First-principles data

AsP (space group P-3m1) / r²SCAN+rVV10 / volume per atom: 24 Å³/atom